Computed values

Cu4O3 (Fddd, no. 70) by RPBE//rev-vdW-DF2 (remark: not checked against measurements; open d shells are described poorly without a U) => formation energy -0.40 eV/atom
Si(100)-(2×1):H with one H on each dimer atom, etch step H2O2(g) → H2O (near the surface, with no covalent bond to it) + O (on the site's own Ge and its neighbour Si), with the surface's Ge-Si (the named bond) parted (the first reaction of H2O2 near the Ge-Si dimer bond of (*Si)2(*SiH)GeH; Ge in place of the reacting Si atom), 1.18 nm² slab cell by transition-state theory on RPBE//r2SCAN+rVV10 (remark: r2SCAN+rVV10 missed its lab check on barriers; another bond may react more easily) => log10 of the rate per vacant site in s⁻¹ for barrier crossing from the gas phase, 1 Torr and 25 °C -11.6, log10 of the rate per vacant site in s⁻¹ for barrier crossing from the gas phase, 1 Torr and 250 °C -5.6, log10 of the rate per vacant site in s⁻¹ for barrier crossing from the gas phase, 1 Torr and 600 °C -2.1
benzotriazole adsorbed on bare Ir(111), non-dissociative adsorption, θ = 0.98 nm⁻² by r2SCAN+rVV10 (remark: this method missed its lab check) => adsorbate binding energy E_b (more negative = stronger binding) -2.33 eV
(3 NH2 + 1 NH3) per 4 top Al atoms on AlN(0001), reaction N-H* + MoCp2H2 → N-MoH2(C5H5)* + CpH (MoCp2H2 = bis(cyclopentadienyl)dihydridomolybdenum), in-plane cell area 1.00 nm² by r2SCAN+rVV10 (remark: other bonds change too; the polar slab has an unscreened field) => newly formed Mo-N bond length in the product 2.28 angstrom
In/1T-PtSe2 monolayer with one upper-face Se monovacancy (one In atom, no substrate) by RPBE on r2SCAN+rVV10 geometries (remark: the same calculation in r2SCAN+rVV10 missed its lab check; may not be converged; the highest hop lies on one face, not in the crossing) => transition-state energy for penetration relative to the free atom -0.58 eV, energy of the penetration transition state referenced to the adatom on the pristine sheet 0.52 eV
surface reaction CH3CNCH3* → CH3NCCH2* + H* on the Si-terminated IrSi(011) surface (axes b < a < c) by harmonic transition-state theory on r2SCAN+rVV10//rev-vdW-DF2 (remark: the same calculation in rev-vdW-DF2 missed its lab check on barriers) => log10 k_f(200 °C) in s⁻¹ 2.3, log10 k_f(300 °C) in s⁻¹ 4.1, log10 k_f(400 °C) in s⁻¹ 5.3, log10 of the reverse reaction rate per site in s⁻¹ at unit coverages and 300 °C 5.0
the gas-phase reaction Mo(OiPr)6 + NH3 → Mo(NH2)(OiPr)5 + iPrOH by transition-state theory on PBE0-D3(BJ) (remark: not checked against measurements; the barrier from the reactants' complex may be much higher) => log10 of the pseudo-first-order rate constant in s⁻¹ at 100 Pa of co-reactant and 200 °C -9.9, log10 of the pseudo-first-order rate constant in s⁻¹ at 100 Pa of co-reactant and 300 °C -8.0, log10 of the pseudo-first-order rate constant in s⁻¹ at 100 Pa of co-reactant and 400 °C -6.6
surface reaction CH3C(CH2)O_ads → CH3C(CH)O_ads + H_ads on TiN(100), N/Ti termination by r2SCAN+rVV10//rev-vdW-DF2 (remark: the same calculation in rev-vdW-DF2 missed its lab check) => E_TS − E_IS, with the adsorbed reactant as initial state 1.34 eV
zinc-blende SiGe (F-43m), S on Si's site, an ordered alloy, net spin 0 μB at charge +2 and 1 μB at charge +1 by DD-r2SCAN (remark: such values missed their lab check) => photoluminescence linewidth at 0 K for recombination of a conduction-band electron with the defect in charge state +2 0.07 eV, luminescence band width at 0 K for capture of a hole by the defect with charge +1 0.07 eV
single Ru adatom on the Mo_0.75Sn_0.25 top layer of Mo(110) by RPBE (remark: not checked against measurements; the added element's arrangement is assumed) => adatom migration barrier for hopping in the most favorable direction 1.134 eV, barrier for replacement of a surface-layer atom by the adatom (exchange process) 0.753 eV
initially clean Cu(111) with 1.5 Br atoms added per nm², recoil ejection of CuBr from the surface, kick along the outward normal to the group CuBr as a whole with ligands that it shared with its neighbours, which has 9 Cu-Cu and 2 Br-Cu bonds to the surface and whose Cu lies 2.02 Å below the highest atom, 0.66 nm² cell at 0 K by RPBE on r2SCAN geometries (remark: the same calculation in r2SCAN missed its lab check on differences between elements' cohesive energies) => frozen-geometry removal energy E_rem of neutral CuBr 3.29 eV
O interstitial in amorphous InGaZnO4, settles as a peroxide anion when the defect charge is 0, O coordination 1.84 Å (Ga) and 2.18 Å (In), partner O coordination 1.98 and 2.02 Å (both Zn) by r2SCAN (remark: a learned potential made the glass; not checked against measurements, and a related check on crystals missed; a single hole may be bound too weakly; one site in one model) => (0/1-) thermodynamic transition level below the conduction band edge 0.82 eV, (1-/2-) thermodynamic transition level below the conduction band edge 0.92 eV, (0/1-) thermodynamic transition level above the valence band edge 0.72 eV, (1-/2-) thermodynamic transition level above the valence band edge 0.62 eV
polar orthorhombic (Pca21) HfO2 with Si on 6.25% of the cation sites, (001) film at -3% biaxial strain, one quasi-random Hf30Si2O64 cell by r2SCAN (remark: not checked against measurements) => lattice constant a 5.139 angstrom, lattice constant b 4.847 angstrom, lattice parameter c 5.145 angstrom
gas-phase reaction Al(CH3O)(CH3)2 → AlH(CH3)2 + HCHO by rev-vdW-DF2//PBE0-D3(BJ) (remark: the same calculation in ωB97M-V missed its lab check) => enthalpy change for the reaction at 298 K 216.7 kJ mol⁻¹
a 6-atom Ir cluster on monolayer MoTe2, lowest form found, unreacted with the surface by rev-vdW-DF2 (remark: the same calculation in r2SCAN+rVV10 missed its lab check; rests on an intact structure that is metastable against reacting with the surface) => E_b/n relative to isolated adatoms (positive = attractive) 1.41 eV, binding energy of one atom to the rest of the adsorbed cluster, relative to an isolated adatom (positive if bound) 1.80 eV, energy per metal atom referenced to the bulk phase of the metal 2.65 eV, average energy per atom needed to remove all atoms of the cluster from the surface to vacuum as free atoms 5.06 eV, binding energy relative to separate adsorbed clusters of 4 and 2 atoms (positive if bound) 3.18 eV, binding energy relative to separate adsorbed clusters of 3 and 3 atoms (positive if bound) 3.33 eV
fcc Au Σ9 (221)[1-10] symmetrical tilt grain boundary with Bi impurity, solute on the Au site 2.5 Å away from the interface plane, boundary area of 0.77 nm² per solute atom by r2SCAN (remark: this method missed its lab check) => segregation energy relative to a substitutional site in bulk Au (negative = favorable segregation) -0.34 eV
O atom loss from gas-phase TaOI2⁻ to give TaI2⁻ by ωB97M-V//ωB97X-D3(BJ) (remark: not checked against measurements; a ground state's spin is unsure) => ΔE of dissociation at 0 K 8.11 eV
bare W(110), reaction Hacac → acac* + H* (by O-H scission; Hacac = acetylacetone (enol)), 1.13 nm² cell by rev-vdW-DF2//r2SCAN+rVV10 (remark: r2SCAN+rVV10 missed its lab check on barriers) => activation barrier relative to the adsorbed state 0.87 eV, TS energy relative to separated reactants -1.73 eV
the transition state of the gas-phase abstraction ZrF4 + CH3 → ZrF3 + CH3F, doublet path by ωB97X-D3(BJ) => magnitude of ν_imag 1121 cm-1, length of the additional Zr-C bond between the two reactants 3.42 angstrom, MBO of the extra Zr–C bond between the two reactants 0.34, Hirshfeld charge of the first reactant fragment -0.21 e, N_α − N_β on the first reactant fragment 0.66
aqueous cleavage of the Ga-O bond of [Ga(OH)3-OSi(OH)3]⁻ (a cluster model of a silicate of Ga) by F⁻, pathway with the entering group first bound to the metal, at 1 M etchant with 3 more explicit waters by LC-ωPBE-D3(BJ)/SMD//B3LYP-D4 (remark: this method missed its lab check; continuum solvation is poor at so high a charge; the metal has fewer neighbors than in many solids, so may react far more easily than its film; the metal may hold too few waters; ωB97M-V's barriers on metals are below measured ones; forms with a further bridge, which can be much lower, were left out) => Δ‡G at 25 °C (greatest increase from the reactants or any preceding local minimum) 67.6 kJ mol⁻¹, decadic logarithm of the Eyring–Polanyi rate per bond in s⁻¹ at 25 °C with etchant at 1 mol dm⁻³ 1.0
the reaction CH3N(CH3)CHCH(CH3)O* → CH3CHCHN(CH3)CH3* + O* on Ni/Si-terminated NiSi(111) by harmonic transition-state theory on optB88-vdW//rev-vdW-DF2 (remark: the same calculation in rev-vdW-DF2 missed its lab check on barriers) => log10 k_f(200 °C) in s⁻¹ 3.0, log10 k_f(300 °C) in s⁻¹ 4.9, log10 k_f(400 °C) in s⁻¹ 6.2, log10 of the reverse reaction rate per site in s⁻¹ at unit coverages and 300 °C -4.4
PH2 adsorbed on Al/Co-terminated CoAl(110) by rev-vdW-DF2 => shortest P–Co bond length between adsorbate and surface 2.19 angstrom, shortest P–Al bond length between adsorbate and surface 2.75 angstrom, d(P–H) in the adsorbate 1.43 angstrom
an isolated pair of neutral C and W atoms, lowest electronic state found, relative to the separate atoms by scalar-relativistic MP2 (remark: not checked against measurements) => potential energy of interaction with the atoms 0.5 Å apart 671.9 eV, potential energy of interaction with the atoms 0.6 Å apart 372.8 eV, potential energy of interaction with the atoms 0.7 Å apart 212.6 eV
LuIrSi (Pnma, no. 62), r2SCAN-relaxed structure, b < a < c by LAK + Boltzmann transport with a constant mean free path (remark: the same calculation in r2SCAN missed its lab check; the mean Hall coefficient's sign depends on the scattering that is assumed) => low-field Hall coefficient R_0 for H ∥ a at T = 295 K 3.97 ×10⁻¹⁰ m³/C, ordinary R_H (B ∥ b, B → 0, 295 K) 0.508 ×10⁻¹⁰ m³/C, 295 K low-field ordinary Hall coefficient (B along c, electrons negative, holes positive) -12.0 ×10⁻¹⁰ m³/C, directional mean of the ordinary Hall coefficient for ω_cτ ≪ 1 at 295 K (R_H < 0 for electrons) -2.50 ×10⁻¹⁰ m³/C
initially bare monoclinic ZrO2 (-111) surface at a HF coverage of 0.8 nm⁻², 1.33 nm² slab cell by r2SCAN+rVV10 => mean net atomic charge (Bader) of added H with 1 O neighbours 0.58 e, average H-O distance for added H with 1 bonded O neighbors 0.963 angstrom
ordered In0.75Al0.25As (P-43m, no. 215), Cr_In defect, alloy with an ordered atomic arrangement by DD-RSH-CAM (remark: this method missed its lab check) => highest stable charge q 0.00 e, lowest stable defect charge state -1 e
β-Si3N4 (P63/m, no. 176), N_i defect, spin state with total moment 1 μB for defect charge -2 and 0 μB for defect charge -3, metastable form of the defect at charge -2 by HISS (remark: one charge is never the lowest (negative U); an unsure charge correction; such values missed their lab check) => photoluminescence linewidth at 0 K for recombination of a conduction-band electron with the defect in charge state -2 0.66 eV, luminescence band width at 0 K for capture of a hole by the defect with charge -3 0.64 eV
amorphous In-Ga-Zn oxide (In:Ga:Zn = 1:1:4), In atom (with a share of the trapped electrons; neighbours O at 2.06, 2.06, 2.12 and 2.23 Å; nearest metal Zn at 2.82 Å; 1.92 Å from the defect) at an O vacancy (charge 0; the missing O was bonded to 1 In and 3 Zn; nearest metals Zn at 1.5 Å, Zn at 1.7 Å, In at 1.9 Å, Zn at 2.5 Å and Zn at 3.6 Å) by r2SCAN ΔSCF (remark: not checked against measurements; a learned potential made the glass) => In 3d chemical shift in binding energy, referenced to the average of all In sites in the defect-free film -0.38 eV
wurtzite GaN (P63mc, no. 186), Cr_Ga defect, spin state with total moment 2 μB for defect charge +1 and 3 μB for defect charge 0 by r2SCAN + one-dimensional multiphonon theory with HSE06 coupling (remark: such values missed their lab check badly, and real capture can be far faster) => direct multiphonon-emission cross section for valence-band hole capture at room temperature, q = 0 1.5e-19 cm²
the aqueous conversion of [Bi(HO2)2(H2O2)(OH)] (distorted seesaw, singlet, ligand bound by 2 O and 1 OH, protonated at O ×3 and coordinated O) to [Bi(HO2)3(H2O)2] (square pyramidal, singlet, ligand bound by 3 O, protonated at O ×3), balanced by liquid water; ligand, in any protonation state: peroxide by PBE0-D3(BJ)/SMD//B3LYP-D4 with no outer waters (remark: not checked against measurements) => ΔG⦵ at 25 °C 16.0 kJ mol⁻¹
Ag adatom on free-standing single-layer hexagonal BN with a four-atom vacancy (one N plus its three nearest neighbours) and 6 O-substituted rim atoms, at the first-order saddle point of the penetration path by r2SCAN+rVV10 => deformation energy of the sheet 0.05 eV
2H-WS2, Cl_S defect, 2H phase, at the experimental lattice parameters, q = +1 by r2SCAN (remark: such values missed their lab check, which had only other elements) => initial-state chemical shift of the W 4f binding energy with respect to the defect-free host, averaged over 3 atoms located 2.5 Å from the center of the defect 0.71 eV, sulfur 2p initial-state chemical shift in binding energy, referenced to the perfect lattice and averaged over the 6 atoms in the lower-valued of 2 distinct sets lying 3.2 Å from the centre of the defect 0.46 eV, initial-state ΔE_B(S 2p) w.r.t. perfect crystal (one atom at r = 3.2 Å from defect center, higher-valued of 2 site types at this r) 0.53 eV, initial-state chemical shift of the S 2p binding energy with respect to the defect-free host, averaged over 3 atoms located 3.5 Å from the center of the defect 0.21 eV, initial-state chemical shift of the W 4f binding energy with respect to the defect-free host, averaged over 2 atoms located 4.0 Å from the center of the defect 0.43 eV, initial-state chemical shift of the S 2p binding energy with respect to the defect-free host, averaged over 4 atoms located 4.5 Å from the center of the defect 0.49 eV